At the PET-OMat-S (machine-learned potential) level, L12 VPt₃ (under uniaxial strain of -1% in the [111] direction) (remark: without LO-TO splitting) shows an ω_max(Γ) of 181 cm^-1. According to MACE-MPA-0 (machine-learned potential), the hafnium zirconium germanide HfZrGe in P4/nmm, tetragonal (remark: without LO-TO splitting) has an ω_max(Γ) of 186 cm^-1.